With DFT (PBEsol), we obtain for tetragonal Ni2Cu2AsP (space group P4mm) (remark: without LO-TO splitting) a top optical phonon of 353 cm⁻¹. Calculations on tetragonal Al5N2As3 (space group I-4m2) with r2SCAN meta-GGA (remark: without LO-TO splitting) yield a top optical phonon of 580 cm⁻¹. With HSE06 hybrid DFT, we obtain for ZrAuAl (space group P63/mmc) (+3% uniaxial strain along [11-20], other dimensions held) (remark: without LO-TO splitting) a top optical phonon of 320 cm⁻¹. Calculations on LaAuO3 (space group R-3c) with r2SCAN meta-GGA (remark: without LO-TO splitting) yield a top optical phonon of 535 cm⁻¹. Calculations on tetragonal Rh4TiZn3 (space group P4/mmm) with PET-OMAD-S (machine-learned potential) (remark: without LO-TO splitting) yield a top optical phonon of 273 cm⁻¹. With DFT (PBEsol), we obtain for orthorhombic LiScBaSSe2 (space group Cmcm) (under biaxial strain of -1% in the (100) plane) (remark: without LO-TO splitting) a top optical phonon of 453 cm⁻¹. Calculations on rhombohedral SnCoF6 (space group R-3) with r2SCAN meta-GGA (remark: without LO-TO splitting) yield a top optical phonon of 600 cm⁻¹. Calculations on orthorhombic Ga3SbNAs3 (space group Amm2) (cell parameters taken from Ga3AlNAs3) with r2SCAN meta-GGA (remark: without LO-TO splitting) yield a top optical phonon of 536 cm⁻¹. With DFT (PBEsol), we obtain for tetragonal Zn2CdMgTe4 (space group P-42m) (remark: without LO-TO splitting) a top optical phonon of 265 cm⁻¹. With PET-OMAD-S (machine-learned potential), we obtain for BaRu2P2 (space group I4/mmm) (remark: without LO-TO splitting) a top optical phonon of 372 cm⁻¹. With DFT (PBEsol), we obtain for orthorhombic AuNb (space group Pmma) (cell parameters taken from NbPt) (remark: without LO-TO splitting) a top optical phonon of 236 cm⁻¹. With DFT (PBEsol), we obtain for orthorhombic Mg2BaSeS2 (space group Immm) (under uniaxial strain of +3% in the [001] direction, other dimensions fixed) (remark: without LO-TO splitting) a top optical phonon of 281 cm⁻¹. Calculations on cubic AlMn (space group Pm-3m) (under biaxial strain of -1% in the (111) plane) with r2SCAN meta-GGA (remark: without LO-TO splitting) yield a top optical phonon of 321 cm⁻¹. With r2SCAN meta-GGA, we obtain for hexagonal AlNaSbH (space group P63mc) (cell parameters taken from NaAlAsH) (remark: without LO-TO splitting) a top optical phonon of 1752 cm⁻¹. With PET-OMat-S (machine-learned potential), we obtain for orthorhombic VCs2I3F (space group Immm) (under uniaxial strain of +3% in the [010] direction, other dimensions fixed) (remark: without LO-TO splitting) a top optical phonon of 266 cm⁻¹. Calculations on Pb4GeTe5 (space group I4/mmm) with MACE-MPA-0 (machine-learned potential) (remark: without LO-TO splitting) yield a top optical phonon of 143 cm⁻¹. With HSE06 hybrid DFT, we obtain for MgTaRh2 (space group Fm-3m) (remark: without LO-TO splitting) a top optical phonon of 318 cm⁻¹. With GFN1-xTB (tight binding), we obtain for Zr3SSe5 (space group P3m1) (at 1 GPa) (remark: doubtful: it relaxed to a cell whose proportions differ from the given one's by over 8%; without LO-TO splitting) a top optical phonon of 258 cm⁻¹. Calculations on KPt2As2 (space group I4/mmm) with DFT (PBEsol) (remark: without LO-TO splitting) yield a top optical phonon of 194 cm⁻¹. Calculations on monoclinic GaInSTe2 (space group Cc) (under biaxial strain of -0.5% in the (001) plane) with r2SCAN meta-GGA (remark: without LO-TO splitting) yield a top optical phonon of 370 cm⁻¹. Calculations on trigonal AlIn5As2Sb4 (space group P3m1) (under biaxial strain of -2% in the (0001) plane) with MACE-MPA-0 (machine-learned potential) (remark: without LO-TO splitting) yield a top optical phonon of 308 cm⁻¹. Calculations on Hf2Mo (space group I4/mmm) (on the lattice of Ti2Mo) with HSE06 hybrid DFT (remark: without LO-TO splitting) yield a top optical phonon of 203 cm⁻¹. With GFN1-xTB (tight binding), we obtain for tetragonal Pb2SeTe (space group P4/nmm) (remark: without LO-TO splitting) a top optical phonon of 166 cm⁻¹. Calculations on trigonal Al6P4AsSb (space group P3m1) with GFN1-xTB (tight binding) (remark: without LO-TO splitting) yield a top optical phonon of 427 cm⁻¹.